Computed values

We ran r2SCAN-D4//ωB97X-D3(BJ) on the gas-phase oxidative addition IrCp + SiH2Cl2 → IrH(SiHCl2)Cp (remark: the same calculation in ωB97M-V missed its lab check on transition metals' reaction enthalpies; strong spin-orbit coupling is left out) and found that its enthalpy change of the reaction at 298 K is -362.3 kJ mol⁻¹.

We ran optB88-vdW//rev-vdW-DF2 on the reaction SiBrI* → SiI* + Br* on Si-terminated tetragonal MoSi2(112) (remark: the same calculation in rev-vdW-DF2 missed its lab check) and found that its forward activation barrier from the adsorbed reactant is 0.18 eV.

When Si-precovered Mo(110) (10.7 Si per nm²) with adsorbed Si₂H₆ (1.12 nm² cell) is calculated with rev-vdW-DF2, the net Bader charge of the adsorbate is -0.04 e, the ΔΦ_ads is -0.04 eV and the ω_max of the adsorbate (harmonic) is 2155 1/cm.

We ran PBEsol on HSE06 geometries on an O atom occupying a N lattice site in beta-N₄Si₃ (charge -2, spin 1/2, on the N site with 3 Si at a mean 1.74 Å, about C1 symmetry, nucleus: N with 3 Si at 1.71 to 1.82 Å, 4.45 Å from the atom with the most spin) (remark: this charge is never the stable one) and found that its ¹⁴N isotropic hyperfine coupling constant is 24.5 MHz, its dipolar hyperfine coupling T of ¹⁴N (A∥ = A_iso + 2T) is 2.03 MHz, its ¹⁴N quadrupole coupling constant e²qQ/h is -1.90 MHz and its Voronoi atomic spin population ρ is 0.048 electrons.

We ran r2SCAN+rVV10 on one CO2 molecule in non-crystalline Si₄O₅N₂ (at one cell's lowest site, centred 2.58 Å from the nearest atom of the undisturbed glass, closest contact C to O 2.68 Å) (remark: not checked against measurements; a learned potential made the glass; for the intact gas, which may also react with the glass) and found that its energy of solution from the gas phase (negative if energetically favourable) is -0.36 eV and its zero-point vibrational energy (ZPVE) correction to the solution energy is 0.04 eV.

When Si₂H₆* + Cl* → SiH₃SiH₂* + HCl* on Rh(111) (6.0 Cl/nm² precoverage) (1.01 nm² cell) is calculated with harmonic transition-state theory on optB88-vdW//rev-vdW-DF2 (remark: the same calculation in rev-vdW-DF2 missed its lab check on clean surfaces' barriers; a bond is so stretched that an adsorbate may be little more than its pieces; an adsorbed state may be short-lived; the path may rise further; only an estimate, as no saddle converged), the 300 °C reverse rate constant per site at unit coverages, log10(k/s⁻¹) is -7.3.

When an isolated pair of neutral Be and Y atoms (lowest electronic state found, spin-unrestricted) is calculated with scalar-relativistic r2SCAN, the ⟨S²⟩ at 0.35 Å is 0.76, the ⟨S²⟩ at 0.4 Å is 0.76, the ⟨S²⟩ at 0.45 Å is 0.76, the ⟨S²⟩ at 0.5 Å is 0.76, the ⟨S²⟩ at 0.6 Å is 0.76 and the ⟨S²⟩ at 0.7 Å is 0.77.

When N occupying the oxygen site in amorphous 1:1:4 In-Ga-Zn oxide (at an O site originally bonded to Zn at 1.87 Å, Zn at 1.92 Å, Zn at 1.93 Å, In at 2.24 Å, Fermi level at the conduction band minimum, against ½N2 and ½O2) is calculated with HISS (remark: a learned potential made the glass; not checked against measurements, and a related check on crystals missed; a single hole may be bound too weakly; one site in one model), the defect formation energy E^f[X^q] for q = 0 is 5.03 eV.

We ran HSE06 on r2SCAN geometries on an O vacancy holding one H (charge 0; as H on metal; the missing O was bonded to 3 In; nearest metals In at 1.6 Å, In at 2.1 Å, In at 2.4 Å, In at 3.1 Å and In at 3.8 Å) in amorphous In₂O₃ (a-In₂O₃) (remark: not checked against measurements; a learned potential made the glass; this form is never the stable one in HSE06) and found that its standard deviation σ of the entire In, Ga and H hyperfine pattern in ESR is 224.5 mT, its rms EPR linewidth ΔB_rms (whole pattern, In, Ga and H hyperfine structure, top-contributing nucleus left out) is 140.2 mT and its PR_spin (fraction of cell, ≈180 atoms) is 0.054.

When the aqueous reaction H2O2 + Si(SiH3)(OSiH3)3 → H2O + Si(OSiH3)4 (undissociated molecules at 1 mol/L in pure water, no explicit solvent) is calculated with LC-ωPBE-D3(BJ)/SMD//B3LYP-D4 (remark: checked against only a few measurements), the ΔG of reaction (25 °C) is -533.7 kJ mol⁻¹.

We ran LDA on r2SCAN+rVV10 geometries on a missing O atom at the (010) 180° domain wall of ferroelectric orthorhombic HfO₂ (space group Pca2₁) (with the tetragonal pattern kept and the polar layers in register, charge +1, defect at (0.25, 0.75, 0.25) of the non-polar parent's cell, 3-fold O site, one defect per 53 Å² of wall, wall moving with oxygen staying in its cation tetrahedron) (remark: not checked against measurements) and found that its total barrier to moving the same area of domain wall with no defect present is 0.191 eV.

We ran r2SCAN+rVV10//rev-vdW-DF2 on bond scission in SiI₂N(CH₃)₂* yielding SiIN(CH₃)₂* + I* on Si-terminated TiSi(210) (axes chosen so that b < c < a) (remark: the same calculation in rev-vdW-DF2 missed its lab check) and found that its forward activation barrier from the adsorbed reactant is 0.04 eV.

We ran harmonic transition-state theory on RPBE//rev-vdW-DF2 on AlH₂(acac)* → AlH₂* + acac* on NiAl(110) (Al/Ni termination) (acac: acetylacetonate) and found that its lg(k_fwd/s⁻¹) at 200 °C is -6.2, its lg(k_fwd/s⁻¹) at 300 °C is -2.9, its lg(k_fwd/s⁻¹) at 400 °C is -0.5, its 300 °C reverse rate constant per site at unit coverages, log10(k/s⁻¹) is 7.7 and its log10 of the reaction probability per incident gas molecule at 300 °C is -12.1.

We ran LDA on Si/C co-substituted wurtzite Al₀.₇₅Sc₀.₂₅N (2.08% of cation sites Si, 2.08% of anion sites C) (stress-free, one quasi-random Al35Sc12SiCN47 cell, single domain) (remark: not checked against measurements) and found that its elastic constant C11 is 328 GPa, its elastic constant C12 is 157 GPa, its elastic constant C13 is 136 GPa, its elastic constant C33 is 226 GPa and its elastic constant C44 is 104 GPa.

When initially clean Al(111) after adsorption of 7.3 I atoms per nm² (0.83 nm² cell) is calculated with rev-vdW-DF2//r2SCAN+rVV10 (remark: a rebuilt layer, which a real surface needn't reach; r2SCAN+rVV10 missed its lab check on level shifts), the electronic work function is 5.42 eV and the ΔΦ relative to the unmodified surface is 1.18 eV.

We ran r2SCAN on C interstitial migration in monoclinic O₂Zr (P2₁/c) (path: the lowest for long-range travel within one plane, charge -2) (remark: not checked against measurements) and found that its lowest principal component of the activation elastic dipole tensor, transition state minus the orientation average of the ground state (positive if the crystal expands) is -6.0 eV, its intermediate principal value of the saddle-point elastic dipole tensor relative to the orientation-averaged ground state (positive = expansive) is 1.3 eV and its max. principal value of the migration dipole tensor, transition state minus orientational average of the ground state (> 0 for expansion) is 9.6 eV.

We ran RPBE on rescaled rev-vdW-DF2 geometries on aluminum replacing one host atom in the outermost plane of the palladium (111) surface (remark: the same calculation in rev-vdW-DF2 missed its lab check on pure metals) and found that its Al-for-Pd substitution energy vs. solid aluminum and palladium is -2.51 eV and its energy of the impurity at this site relative to the same kind of site 4.5 Å deep (negative means more stable here) is 0.26 eV.

When an isolated Si⁰–Kr⁰ atom pair (lowest electronic state found, relative to the separate atoms) is calculated with scalar-relativistic LDA (remark: not checked against measurements), the pair interaction energy at an interatomic distance of 0.2 Å is 9495.8 eV, the pair interaction energy at an interatomic distance of 0.25 Å is 5897.2 eV, the pair interaction energy at an interatomic distance of 0.3 Å is 3831.4 eV, the pair interaction energy at an interatomic distance of 0.35 Å is 2612.3 eV, the pair interaction energy at an interatomic distance of 0.4 Å is 1863.5 eV and the pair interaction energy at an interatomic distance of 0.45 Å is 1379.0 eV.

When one iridium atom on an unsupported InSe monolayer with one selenium vacancy on the upper side is calculated with HSE06+rVV10 on r2SCAN+rVV10 geometries (remark: the same calculation in r2SCAN+rVV10 missed its lab check), the binding energy at the most stable site, relative to the free atom (positive = bound) is 7.10 eV and the saddle-point energy for permeation relative to the free atom is -3.60 eV.

We ran CCSD(T)//ωB97X-D3(BJ) on the reaction AlI₃(g) → AlI₂(g) + I(g) (remark: not checked against measurements) and found that its dissociation energy at 0 K is 3.31 eV.

We ran r2SCAN+rVV10 on anatase TiO2 with 2 Ga for Ti and 2 interstitial Li in 8 formula units (lowest arrangement found, stress-free, space group P-1) (remark: not checked against measurements) and found that its effective number of neighbours coordinating gallium is 6, its largest deviation of Ga from its ideal lattice site is 0.04 angstrom, its largest deviation of O from its ideal lattice site is 0.11 angstrom, its average Li bond length is 1.919 angstrom, its shortest Li bond length is 1.911 angstrom and its effective number of neighbours coordinating lithium is 4.1.

We ran r2SCAN on SrMgPt (Pnma) (r2SCAN structure, axes b < a < c) and found that its average Fermi velocity is 6.72 ×10⁵ m/s.

When the wet-etch step in which HF in water breaks the Si-O bond of the SiO₂ cluster model Si(OH)₃-OSi(OH)₃ (3 further explicit waters, etchant at 1 mol/L, associative path) is calculated with DLPNO-CCSD(T)/CBS//B3LYP-D4 plus ωB97M-V/SMD solvation (remark: this method missed its lab check), the product-complex free energy at 25 °C, referenced to the free reactants is -1.9 kJ mol⁻¹.

We ran r2SCAN-D4//ωB97X-D3(BJ) on the gas-phase ion-pair formation e⁻ + RhOI2 → RhI2⁺ (rearranged) + O⁻ + e⁻ (remark: not checked against measurements) and found that its thermochemical threshold at 0 K is 11.75 eV.

When a C atom (in C2H7NSi; bonded to 3 H and N; one of 2 alike) of the adsorbed product of the step O-H* + O-SiH(NMe2)2* → (O)2SiH(NMe2)* + HNMe2 (earlier: SiH(NMe2)3 binds at O-H and loses NMe2 as HNMe2) on a-SiO₂ (4.1 OH/nm²) (coverage 0.69 per nm²) is calculated with HSE06 ΔSCF on r2SCAN+rVV10 geometries (remark: not checked against measurements; one small patch, and a learned potential made the glass; the surface is metastable, as it has a lower form; the product may have lower forms), the C 1s core-level shift relative to C bonded to 3 H and N in gas-phase SiH(NMe2)3 is 0.34 eV.

We ran HSE06 + transition-state theory with a kT/h prefactor on an N dangling bond (backed by three Al) near the interface of Al₂O₃ on Al₀.₂₅Ga₀.₇₅N(0001) (1.1 Å into the Al0.25Ga0.75N from interface 2, the N face, (000-1), of Al0.25Ga0.75N against Al2O3, total charge +1, reaction: among the atoms of N-H + H on an anion, a step that breaks N-H, Al-O and O-H and forms N-H and O-H) (remark: one path at one site in one model; a more direct path may be much lower; not checked against measurements) and found that its log10 of the ZPE-corrected forward rate constant in s⁻¹ at 125 °C is -11.1, its log10 of the ZPE-corrected forward rate constant in s⁻¹ at 400 °C is -1.1, its log10 of the reverse-reaction rate per second with zero-point vibrational energy correction, 125 °C is 0.7 and its log10 of the reverse-reaction rate per second with zero-point vibrational energy correction, 400 °C is 5.9.

We ran ωB97M-V/SMD//B3LYP-D4 with 12 explicit outer waters plus a DLPNO-CCSD(T) correction found without them on the aqueous equilibrium [Bi(H2O)8]³⁺ + NO3⁻ ⇌ [Bi(NO3)(H2O)7]²⁺ + H2O (ligand, in any protonation state: nitrate) (remark: the same calculation in ωB97M-V/SMD missed its lab check; the method's mean absolute error on like measurements is 2.3 log units; a species often fell apart among outer waters) and found that its log stability constant (log₁₀ K) at 25 °C is 3.1.

We ran rev-vdW-DF2 on CoCp2 adsorbed on Co/Si-terminated CoSi(100) precovered with 20.5 Co per nm² (1.56 nm² cell) (remark: this method missed its lab check on clean surfaces; it may split as it lands) and found that its adsorption energy E_ads (negative = bound) is -1.78 eV and its change in E_ads with respect to the pristine surface (positive = less strongly bound) is -0.35 eV.

When interstitial O in InGaZnO4 (P2/m) (with its cations ordered, net spin 1 μB at charge -1 and 0 μB at charge -2) is calculated with HSE06 (remark: one charge is never the lowest (negative U); other motions may carry the capture; such barriers missed their lab check, and real ones can be far lower), the Marcus activation energy for hole capture by the defect in charge state -2 is 0.09 eV.

When In(OH)₂(H₂O)–PH₂ + H2O (aqueous In–P cleavage, InP cluster model) (no further explicit waters, etchant at 1 mol/L, hydrolysis) is calculated with DLPNO-CCSD(T)/CBS//B3LYP-D4 plus ωB97M-V/SMD solvation (remark: this method missed its lab check; the change with temperature is unreliable; a lower path may exist; the metal has fewer neighbors than in many solids, so may react far more easily than its film; the metal may hold too few waters; ωB97M-V's barriers on metals are below measured ones), the log₁₀(k_TST/s⁻¹) per bond (pure H₂O, 80 °C) is -8.2 and the log₁₀(k_TST/s⁻¹) per bond (pure H₂O, 160 °C) is -5.1.

We ran RPBE//r2SCAN+rVV10 on the reaction Cl(g) → Cl(surface) on initially clean Ru(0001) after adsorption of 15.9 Cl atoms per nm² (0.76 nm² cell) (remark: r2SCAN+rVV10 missed its lab check; a rebuilt layer, which a real surface needn't reach) and found that its average ΔE of reaction over the coverage range from zero to the present coverage is -2.17 eV.

When N occupying the oxygen site in amorphous 3:2:1 In-Ga-Zn oxide (at an O site originally bonded to Ga at 1.88 Å, Zn at 2.15 Å, In at 2.17 Å, Ga at 2.25 Å) is calculated with DD-PBE0 (remark: a learned potential made the glass; not checked against measurements, and a related check on crystals missed; one site in one model), the transition level ε(+/-) measured down from the CBM is 1.57 eV and the transition level ε(+/-) measured from the VBM is 1.75 eV.